Simulation summary

O-substituted TiN(100) (5.6 O per nm² on N sites), initially bare, recoil ejection of Ti from the surface, Ti given 7.839 eV along the outward surface normal, 3 Ti-N and 2 Ti-O bonds to the rest of the surface, Δz = 0.27 Å below the highest atom, 0.71 nm² cell, 0 K, single run
functional: r2SCAN molecular dynamics
potential energy gained by the system at time 109.36 fs: 6.53 eV
potential energy gained by the system at time 137.43 fs: 6.73 eV
potential energy gained by the system at time 171.11 fs: 6.72 eV

surface formed when 10.2 Br atoms per nm² are added to clean Si(100) with p(2×2) dimer buckling, recoil ejection of Br from the surface, kick along the outward normal to the Br atom, which has 1 Br-Si bond to the surface and is outermost, 1.18 nm² cell at 0 K, one trajectory after a recoil of 3.014 eV, the departing fragment being the kicked atoms with any ligands that hung on them, less any that have broken away
functional: r2SCAN molecular dynamics
F_max, restoring force on the departing fragment: 1.85 eV/Å
upward displacement of the departing fragment at the peak retarding force: 1.01 Å

H2F3⁻-induced Si–N scission of Si(OSiH3)2(NH2)-NHSiH3 (SiON cluster model) in water, 3 additional explicit water molecules, 1 M etchant, associative mechanism, second alternative to the lowest pathway found
functional: LC-ωPBE-D3(BJ)/SMD//B3LYP-D4
remark: this method missed its lab check; ωB97M-V's Si-N barriers are far below those from measured etch rates
activation free energy at 25 °C (largest rise from the reactants or any earlier minimum): 48.1 kJ/mol

gas-phase reaction SiCl(CH3)3 + Si(CH3)(OSiH3)3 → Si(CH3)4 + SiCl(OSiH3)3, second reactant: a molecular model of a methyl; surface modeled: a low-k organosilicate
functional: ωB97M-V//ωB97X-D3(BJ)
remark: not checked against measurements
Gibbs free energy change for the reaction at 100 °C and 1 bar: 22.8 kJ/mol
Gibbs free energy change for the reaction at 200 °C and 1 bar: 23.5 kJ/mol
Gibbs free energy change for the reaction at 300 °C and 1 bar: 24.4 kJ/mol
Gibbs free energy change for the reaction at 400 °C and 1 bar: 25.3 kJ/mol

Si–N scission reaction between F⁻ and a water-solvated silicon nitride cluster (Si(OH)3-NHSiH3), associative attack at 1 molar etchant, with 2 more water molecules included explicitly
functional: ωB97M-V/C-PCM//B3LYP-D4
remark: this method missed its lab check; in ωB97M-V/SMD it lies below a neighboring minimum, so is no barrier from that side
Gibbs free energy of TS3 (H transfer) relative to the separated reactants at 25 °C: 51.4 kJ/mol
ΔG(isolated reactants → Si–N cleavage TS4) at 25 °C: 35.8 kJ/mol

β-Si3N4(10-10) with 4.5 NH2 and 4.5 NH per nm², band of the C-H stretch of CH3 bonded to N (the higher in wavenumber of 2 such; one mode per cell) at the reacting site after the step N-H* + Hf(NMe2)4 → N-Hf(NMe2)3* + HNMe2, 1.3 nm² cell
functional: GGA-PBEsol
remark: not checked against measurements; the product may have lower forms
out-of-plane IR intensity per cell: 2.8 km/mol

indium zinc oxide (amorphous, 5 In per 1 Zn), O atom (bonded to 3 In and 1 Zn at 2.00 to 2.33 Å), quenched structure 6, no defects
functional: r2SCAN with semicore states
remark: such values missed their lab check; a learned potential made the glass
¹⁷O quadrupole coupling constant (C_Q): 3.79 MHz

amorphous In-Ga-Zn-O (In:Ga:Zn = 2:1:2), O atom (bonded to 3 In and 1 Zn; 3.40 Å from the defect) at interstitial H (charge -1; as a hydroxyl; nearest metals In at 2.6 Å, Zn at 2.6 Å, Zn at 2.6 Å, In at 2.7 Å and In at 2.8 Å)
functional: r²SCAN
remark: not checked against measurements; a learned potential made the glass; it may ionize in a larger cell; metals trap two of the electrons, and in HSE06 such forms are almost never as stable as charge +1; without the cell's charged background, about 0.2 eV higher per unit of positive charge; with the core hole its sign may differ
O 1s binding energy shift in the initial-state approximation, relative to the O mean in the pristine film: 0.27 eV
initial-state O 1s core-level binding energy shift relative to the same atom in the defect-free structure: 0.04 eV

amorphous In-Ga-Zn-O (In:Ga:Zn = 10:1:1), In atom (bonded to 6 O at 2.09 to 2.40 Å) (the lower in coupling of 2 such), quenched structure 6, no defects
functional: r2SCAN with semicore states
remark: such values missed their lab check, which had only other elements; a learned potential made the glass
QCC C_Q for In-115: -162 MHz

pristine Ru(0001), band of the rock of CH2 bonded to C and Ru (mixed with the skeletal bend at CH bonded to two C, Pt and Ru; Ru-C stretch of CH bonded to two C, Pt and Ru; the lower in wavenumber of 2 such; one mode per cell) at the reacting site after the step Pt(MeCp)Me3 → C9H15Pt* + H* (Pt(MeCp)Me3 dissociates at a C-H bond of the ring's methyl), lateral cell size 1.0 nm²
functional: GGA-PBEsol
remark: such values missed their lab check in r2SCAN+rVV10; the product may have lower forms
harmonic frequency: 312 cm^-1

an extra Co atom in amorphous Ta2O5, charge +3, Fermi level at mid-gap, mean over cells' lowest sites
functional: PBEsol on r2SCAN geometries
remark: not checked against measurements; a learned potential made the glass
solution energy relative to bulk Co: 0.95 eV
E_sol vs. isolated Co atom: -4.87 eV

second intermediate in the aqueous cleavage of the Si-C bond of SiF3-CH3 (a cluster model of a low-k organosilicate) by F⁻, 6 further explicit waters, etchant at 1 mol/L, associative path; at this point: adduct
functional: B3LYP-D4/C-PCM
r(Si–C_leaving): 1.898 Å
length of the new Si-O bond: 1.966 Å
entering group–reaction centre–leaving group bond angle: 179 degrees

bare GaN(10-10), ordered monolayer of the thiol C12H10S (R-SH → RS* + H*, R = biphenyl-4-yl, H* on a surface anion), 4.06 molecules per nm², 2 per cell
functional: rev-vdW-DF2
remark: this kind of calculation missed its lab check; such changes were mostly too negative
work function change upon coating (vacuum level shift, no band bending): -0.67 eV

antipolar orthorhombic (Pbca) HfO2 with Al on 6.25% of the cation sites and Nb on 6.25% of the cation sites, clamped to the polar phase's (001) plane at 0% biaxial strain, in its own lowest orientation, one quasi-random Hf28Al2Nb2O64 cell
functional: LDA
remark: not checked against measurements
smallest pseudocubic lattice constant: 4.941 Å
intermediate pseudo-cubic cell parameter: 4.958 Å
longest pseudocubic lattice parameter: 5.179 Å

amorphous In-Ga oxide (In:Ga = 1:1), O atom (neighbours Ga at 1.97 Å (which has 6 O), In at 2.14 Å (6 O), In at 2.23 Å (6 O), In at 2.47 Å (5 O); 3.54 Å from the defect) at an O vacancy holding one H (charge -1; as H on metal; the missing O was bonded to 3 In and 1 Ga; nearest metals Ga at 1.7 Å, In at 2.0 Å, In at 2.4 Å, In at 2.7 Å and In at 2.9 Å)
functional: r2SCAN ΔSCF
remark: not checked against measurements; a learned potential made the glass; the structure isn't a minimum in HSE06; it may ionize in a larger cell; metals trap two of the electrons, and in HSE06 such forms are almost never as stable as charge +1; without the cell's charged background, about 0.2 eV higher per unit of positive charge
ΔBE(O 1s) relative to the O mean in the defect-free film: -0.93 eV

ferroelectric Pca2_1 Hf0.5Zr0.5O2(001) film sandwiched between Ti-terminated TiN(111) electrodes under short-circuit conditions, 8 cation planes (ordered alloy), rock-salt TiN under strain to fit the film, abrupt single-domain interfaces, polarization taken relative to cubic fluorite, Ta for the metal of the electrode's first plane at the top interface, polarized toward the top interface
functional: r2SCAN+rVV10
remark: not checked against measurements
P_⊥ (E = 0, mid-film structure, vs. cubic fluorite): 57.9 μC/cm²
dielectric displacement at the film centre: 58.9 μC/cm²
out-of-plane strain at the film center relative to bulk with the same in-plane lattice parameters: -0.2 %
mean bulk cation–anion polar displacement along the out-of-plane direction: 0.29 Å

amorphous In-Zn oxide (In:Zn = 1:1), In atom (neighbours O at 2.06, 2.09, 2.16, 2.17 and 2.31 Å; nearest metal Zn at 3.04 Å), defect-free, quenched sample 5
functional: r²SCAN
remark: not checked against measurements; a learned potential made the glass
In 1s binding energy shift in the initial-state approximation, relative to the In mean in the pristine film: -0.15 eV

gaseous W(CO)3(NMe3), name: tricarbonyl(trimethylamine)tungsten
functional: ωB97M-V//ωB97X-D3(BJ)
remark: not checked against measurements
first adiabatic ionization energy: 6.56 eV

ferroelectric Pca2_1 Hf0.5Zr0.5O2(001) film sandwiched between Nb-terminated NbN(111) electrodes under short-circuit conditions, 8 cation planes thick, ordered alloy, rock-salt NbN strained to fit the film, abrupt single-domain model, polarization counted from cubic fluorite, polarized from bottom to top, with one O moved from the film's outermost layer into the electrode at the bottom interface, one per 79 Å², neutral cell
functional: r2SCAN+rVV10
remark: not checked against measurements; an electrode reconstructed; the defect may be spread over several sites
d(vacancy–nearest Zr) after relaxation: 2.26 Å
d(vacancy–nearest O) after relaxation: 2.48 Å
d(vacancy–nearest Nb) after relaxation: 2.12 Å
d(vacancy–nearest N) after relaxation: 2.58 Å
d(vacancy–nearest Hf) after relaxation: 2.62 Å
relaxed distance from the displaced O to its nearest Nb neighbor: 2.23 Å

bare monoclinic HfO2(001), C atom (in C6H15O3Si; bonded to 2 H, O and C; C-O 1.45 Å, C-C 1.51 Å; one of 2 alike) of reacted Si(OEt)4 (split into C6H15O3Si (on Hf and O) and C2H5O (on Hf)), coverage 0.95 per nm²
functional: PBEsol ΔSCF on r2SCAN+rVV10 geometries
remark: its lab check passed, but had no case like this; the surface is metastable, as it has a lower form; other products may be lower
BE(C 1s) relative to E_vac of the surface prior to adsorption (single-line experimental calibration): 292.61 eV

uncovered β-Mo2N (001) surface, ordered monolayer of the thiol C12H26S (R-SH → RS* + ½ H2, R = dodecyl)
functional: BEEF-vdW on rev-vdW-DF2 geometries
remark: this kind of calculation missed its lab check; r2SCAN+rVV10's magnetism here may be an artefact
surface coverage giving the lowest energy per molecule, out of 3.69 and 5.54: 3.69 molecules/nm²

V_O + F near the HfSiO4/Si(001) interface, interface 1 (upper Si(001) against HfSiO4) + 0.4 Å into a-HfSiO4
functional: HSE06
remark: one site in one model
total spin moment in charge state +1: 0.00 μ_B
F–Si bond length, the shortest bond of the F atom, in charge state +1: 1.694 Å
q_IAO(F), charge state +1: -0.46 e

gaseous Ge(NH2), name: amidogermanium
functional: binary-encounter-Bethe (BEB) theory on Hartree-Fock orbitals with an ωB97M-V threshold
remark: this method missed its lab check
maximum total electron-impact ionization cross section: 6.79 Å²

unsupported (100) nanosheet comprising 6 cationic layers of antipolar Pbca-Hf0.5Zr0.5O2, indexed with a = 10.0 Å, b = 5.2 Å, c = 5.1 Å, alternating Hf/Zr layers, coverage of 2 HF per 27 Å² surface cell on each side
functional: r2SCAN on r2SCAN+rVV10 geometries
remark: not checked against measurements; the bare film is only metastable
reaction energy per HF taken up by the bare film (negative if exothermic): -2.405 eV

amorphous In-Ga-Zn-O (In:Ga:Zn = 2:1:3), H atom (of a hydroxyl; nearest O at 0.970 and 2.22 Å; its O has Zn at 2.05 Å (which has 4 O), In at 2.20 Å (6 O), In at 2.50 Å (6 O)) at interstitial H (charge +1; as a hydroxyl; nearest metals Zn at 2.4 Å, In at 2.5 Å, Zn at 2.7 Å, In at 2.7 Å and Ga at 3.0 Å)
functional: r²SCAN
remark: such values missed their lab check, which had only other elements; a learned potential made the glass; includes a lasting rearrangement of the glass
quadrupolar coupling C_Q(²H): 0.288 MHz
EFG asymmetry parameter η: 0.02

sapphire (aluminium oxide), F_O–Ca_Al center, charge +2, spin 1, about C1 symmetry, nucleus: F with 2 Al at 1.84 to 2.01 Å and 1 Ca at 2.10 Å, part of the defect, 5.7 Å from the atom with the most spin
functional: r2SCAN on HSE06 geometries
spin density integrated over the atom's Voronoi cell: 0.000 electrons

InGaZnO4 (indium gallium zinc oxide) (space group P2/m, No. 10), Au_Ga, Ga and Zn ordered in rows, charge -1, spin 1/2, about Cs symmetry, nucleus: O with 2 Zn at 1.90 Å, 1 Ga at 1.94 Å and 1 Au at 2.35 Å, 2.35 Å from the atom with the most spin
functional: DD-PBE0 on HSE06 geometries
a_iso(¹⁷O): -28.9 MHz
A_dip(¹⁷O) (A∥ = A_iso + 2A_dip): -10.3 MHz
¹⁷O quadrupole coupling constant: 0.79 MHz
spin density integrated over the atom's Voronoi cell: 0.057 electrons

ScF3(100) surface at a six-coordinate site, reaction Sc* + 3 F* + 2 HCOOH(g) → Sc vacancy + ScF(HCOO)2(g) + 2 HF(g) at a top Sc atom (originally bonded to 6 F), lateral cell area of 1.62 nm²
functional: rev-vdW-DF2//r2SCAN+rVV10
remark: r2SCAN+rVV10 missed its lab check on which materials etch; includes a rearrangement of the surface; the vacancy's form may be peculiar to r2SCAN+rVV10
overall ΔE per removed atom: 4.01 eV

amorphous In-Ga oxide (In:Ga = 1:5), Ga atom (neighbours O at 1.82, 1.83, 1.85 and 1.87 Å; nearest metal Ga at 3.03 Å), defect-free, quenched sample 4
functional: HSE06 ΔSCF on r2SCAN geometries
remark: not checked against measurements; a learned potential made the glass
ΔBE(Ga 2p) relative to the Ga mean in the defect-free film: -0.01 eV

gallium zinc oxide (amorphous, 5 Ga per 1 Zn), Ga atom (bonded to 5 O at 1.88 to 2.05 Å), quenched structure 7, no defects
functional: r2SCAN with semicore states
remark: such values missed their lab check; a learned potential made the glass
⁷¹Ga quadrupole coupling C_Q (eQV_zz/h): 20.7 MHz

indium gallium oxide (amorphous, 2 In per 1 Ga), In atom (bonded to 6 O at 2.15 to 2.52 Å), quenched structure 3, no defects
functional: r2SCAN with semicore states
remark: such values missed their lab check, which had only other elements; a learned potential made the glass; the sign means little, as η is near 1
QCC C_Q for In-115: -150 MHz

orthorhombic Pca2_1 HfO2:Mg (3.12% of cation sites) with compensating vacancies on 1.56% and additional uncompensated vacancies on 3.12% of the O sites, zero stress, single Hf31MgO61 SQS, single domain, axis 1 ∥ long axis, axis 3 ∥ P (fluorite reference)
functional: HSE06
remark: not checked against measurements
piezoelectric modulus d33: -2.1 pm/V
piezoelectric modulus d31: -3.6 pm/V
piezoelectric modulus d32: -1.4 pm/V
piezoelectric modulus d15: -3.8 pm/V
piezoelectric modulus d24: 5.5 pm/V
effective d33,f of a film clamped by its substrate, along c: -3.51 pm/V